{"formula": "a-SiO₂ with an OH site density of 4.1 sites/nm²", "case": "reaction O-H* + Ru(tmm)(CO)3 → O-Ru(CO)3(tmm·H)* (Ru(tmm)(CO)3 = tricarbonyl(trimethylenemethane)ruthenium) at a full inhibitor layer of butyltrihydroxysilane (bound by Si(nBu)(OH)3 + H* → SiC4H11O2* + H2O; 2.8 per nm²), less one molecule per cell,, cell footprint 1.45 nm², gas pressure set to 10 Pa", "xc": "transition-state theory on HSE06-D3(BJ)//r2SCAN+rVV10", "remark": "not checked against measurements; one patch of a glass that a learned potential made; the product can fall back, so it assumes a further step that takes 1 s; the slab has a lower form; with estimated vibrations", "log10 of the site-normalized net reaction rate in s⁻¹ at 150 °C, with competing channels neglected": -9.7, "log10 of the site-normalized net reaction rate in s⁻¹ at 250 °C, with competing channels neglected": -10.6, "log10 of the site-normalized net reaction rate in s⁻¹ at 350 °C, with competing channels neglected": -11.2}
{"formula": "clean Ru(0001)", "case": "reaction NiCp2 → Ni(C5H5)* + C5H5* (NiCp2 = bis(cyclopentadienyl)nickel), cell footprint 1.01 nm², gas pressure set to 10 Pa", "xc": "transition-state theory on optB88-vdW//r2SCAN+rVV10", "remark": "r2SCAN+rVV10 missed its lab check on sticking probabilities; a higher saddle may lie on the way; crowded by its periodic images; the adsorbed molecule has a nearly broken bond; the product can fall back, so it assumes a further step that takes 1 s; with estimated vibrations", "log10 of the site-normalized net reaction rate in s⁻¹ at 150 °C, with competing channels neglected": 4.1, "log10 of the site-normalized net reaction rate in s⁻¹ at 250 °C, with competing channels neglected": 3.4, "log10 of the site-normalized net reaction rate in s⁻¹ at 350 °C, with competing channels neglected": 2.7, "log10 of the site-normalized net reaction rate in s⁻¹ at 450 °C, with competing channels neglected": 2.2}
{"formula": "amorphous Si3N4 with 4.3 NH2 and 4.3 NH per nm²", "case": "reaction N-H* + Hf(NMe2)4 → N-Hf(NMe2)3* + HNMe2 (Hf(NMe2)4 = tetrakis(dimethylamido)hafnium) at a full inhibitor layer of trichloro(propyl)silane (bound by Si(nPr)Cl3 + H* → SiC3H7Cl2* + HCl; 2.6 per nm²), 1.16 nm² cell, gas at 10 Pa", "xc": "transition-state theory on HSE06-D3(BJ)//r2SCAN+rVV10", "remark": "not checked against measurements; an unconfirmed saddle; its edge-sharing tetrahedra may be unusually reactive; one patch of a glass that a learned potential made; the separated products may be too high; the slab has a lower form; with estimated vibrations", "log10 of the site-normalized net reaction rate in s⁻¹ at 150 °C, with competing channels neglected": -28.2, "log10 of the site-normalized net reaction rate in s⁻¹ at 250 °C, with competing channels neglected": -24.1, "log10 of the site-normalized net reaction rate in s⁻¹ at 350 °C, with competing channels neglected": -21.3}
{"formula": "a-Al₂O₃ with an OH site density of 7.2 sites/nm²", "case": "reaction O-H* + Ru(chd)(CO)3 → O-Ru(CO)3(chd·H)* (Ru(chd)(CO)3 = tricarbonyl(1,3-cyclohexadiene)ruthenium), cell footprint 1.11 nm², gas pressure set to 10 Pa", "xc": "transition-state theory on HSE06-D3(BJ)//r2SCAN+rVV10", "remark": "r2SCAN+rVV10 missed its lab check on sticking probabilities; a lower path may exist; one patch of a glass that a learned potential made; the product can fall back, so it assumes a further step that takes 1 s; the slab has a lower form; with estimated vibrations", "log10 of the site-normalized net reaction rate in s⁻¹ at 150 °C, with competing channels neglected": -16.7, "log10 of the site-normalized net reaction rate in s⁻¹ at 250 °C, with competing channels neglected": -16.2, "log10 of the site-normalized net reaction rate in s⁻¹ at 350 °C, with competing channels neglected": -15.8, "log10 of the site-normalized net reaction rate in s⁻¹ at 450 °C, with competing channels neglected": -15.6}
{"formula": "a-HfO₂ with an OH site density of 6.7 sites/nm²", "case": "reaction Hf(NEtMe)4 → HfC12H32N4(H)* (in which the surface's O-H bond parts, with what it took from the surface in brackets; Hf(NEtMe)4 = tetrakis(ethylmethylamido)hafnium) at a full inhibitor layer of aniline (bound by aniline + OH* → C6H6N* + H2O; 4.2 per nm²), cell footprint 1.19 nm², gas pressure set to 10 Pa", "xc": "transition-state theory on HSE06-D3(BJ)//r2SCAN+rVV10", "remark": "not checked against measurements; a product has no bond to the surface, and might desorb; a surface atom is drawn up, over an unknown barrier; an unconfirmed saddle; crowded by its periodic images; one patch of a glass that a learned potential made; the product can fall back, so it assumes a further step that takes 1 s; with estimated vibrations", "log10 of the site-normalized net reaction rate in s⁻¹ at 150 °C, with competing channels neglected": -31.5, "log10 of the site-normalized net reaction rate in s⁻¹ at 250 °C, with competing channels neglected": -29.4, "log10 of the site-normalized net reaction rate in s⁻¹ at 350 °C, with competing channels neglected": -27.9}
{"formula": "pristine (100) surface of TiN", "case": "reaction MoO2Br2 → MoO2Br* + Br* at a full inhibitor layer of butanethiol (bound by BuSH → C4H9S* + ½ H2; 5.6 per nm²), less one molecule per cell,, cell footprint 1.78 nm², gas pressure set to 10 Pa", "xc": "transition-state theory on r2SCAN+rVV10", "remark": "not checked against measurements; from a constrained structure, not a true saddle; its electronic state is in doubt; other bonds change too; the inhibitors move aside, over an unknown barrier; the reference layer relaxed to a lower form; the top may be a constrained point on the way into the layer; with estimated vibrations", "log10 of the site-normalized net reaction rate in s⁻¹ at 250 °C, with competing channels neglected": -2.7, "log10 of the site-normalized net reaction rate in s⁻¹ at 400 °C, with competing channels neglected": -2.4, "log10 of the site-normalized net reaction rate in s⁻¹ at 550 °C, with competing channels neglected": -2.1}
{"formula": "clean Mo(110)", "case": "reaction Ru(tmm)(CO)3 → Ru(tmm)(CO)2* + CO* (Ru(tmm)(CO)3 = tricarbonyl(trimethylenemethane)ruthenium) at a full inhibitor layer of butanethiol (bound by BuSH → C4H9S* + ½ H2; 5.9 per nm²), cell footprint 1.54 nm², gas pressure set to 10 Pa", "xc": "transition-state theory on rev-vdW-DF2//r2SCAN+rVV10", "remark": "not checked against measurements; from a constrained structure, not a true saddle; the final products' energy is unknown; the inhibitors move aside, over an unknown barrier; with estimated vibrations", "log10 of the site-normalized net reaction rate in s⁻¹ at 150 °C, with competing channels neglected": -40.5, "log10 of the site-normalized net reaction rate in s⁻¹ at 250 °C, with competing channels neglected": -33.3, "log10 of the site-normalized net reaction rate in s⁻¹ at 350 °C, with competing channels neglected": -28.4}
{"formula": "clean Cu(111)", "case": "reaction [C4H9O3P]H* + Hf(OtBu)4 → [C4H9O3P]Hf(OtBu)3* + tBuOH (Hf(OtBu)4 = tetrakis(tert-butoxo)hafnium) at a full inhibitor layer of butylphosphonic acid (bound by BuPO3H2 → PC4H10O3* + ½ H2; 5.4 per nm²), less one molecule per cell,, cell footprint 1.48 nm², gas pressure set to 10 Pa", "xc": "transition-state theory on optB88-vdW//r2SCAN+rVV10", "remark": "not checked against measurements; a chelated product may be lower; a higher saddle may lie on the way; a product has no bond to the surface, and might desorb; an unconfirmed saddle; the reference layer relaxed to a lower form; the separated products may be too high; with estimated vibrations", "log10 of the site-normalized net reaction rate in s⁻¹ at 150 °C, with competing channels neglected": -25.2, "log10 of the site-normalized net reaction rate in s⁻¹ at 250 °C, with competing channels neglected": -21.2, "log10 of the site-normalized net reaction rate in s⁻¹ at 350 °C, with competing channels neglected": -18.5}
{"formula": "clean W(110)", "case": "reaction Hf(NMe2)4 → C8H23HfN4* + H* (by C-H scission; Hf(NMe2)4 = tetrakis(dimethylamido)hafnium) at a full inhibitor layer of HCOOH (bound by HCOOH → CHO2* + ½ H2; 7.4 per nm²), less one molecule per cell,, cell footprint 1.48 nm², gas pressure set to 10 Pa", "xc": "transition-state theory on rev-vdW-DF2//r2SCAN+rVV10", "remark": "not checked against measurements; assumes that the H is carried off; with estimated vibrations", "log10 of the site-normalized net reaction rate in s⁻¹ at 150 °C, with competing channels neglected": -9.5, "log10 of the site-normalized net reaction rate in s⁻¹ at 250 °C, with competing channels neglected": -9.0, "log10 of the site-normalized net reaction rate in s⁻¹ at 350 °C, with competing channels neglected": -8.6}